Computed values

Formula; Symmetry; Method; Remark; Formation energy from the elements [eV atom⁻¹]
Ge2Si3C2; R3m; N12; doubtful: it includes the strain energy of another functional's geometry; 0.4
CeMnCuGe2; I-4m2; TM; -; -0.5
Co2In3; P-3m1, No. 164; GGA-PBEsol; -; 0.0
Cu3Sc3SiSe8; P-4, No. 81; LDA; doubtful: it includes the strain energy of another functional's geometry; -0.8
CsSrBi; P4/nmm, No. 129; GGA-PBEsol; -; -0.7
Mn2CoMg; F-43m, No. 216; PET-OMat-S (machine-learned potential); -; 0.2
WAlO4; Imm2, No. 44; r²SCAN; -; -2.6
BaCaSnAs2; Cmc2_1, No. 36; HSE06; -; -1.0
CsGaTe2; Ama2, No. 40; GGA-PBEsol; -; -0.7
PtSiCSn; Pmm2, No. 25; HSE06; doubtful: it includes the strain energy of another functional's geometry; 0.2
Ta3MoW2C3; P3m1; BEEF-vdW; -; -0.4
BaOsGeO6; P312; GGA-PBEsol; -; -1.8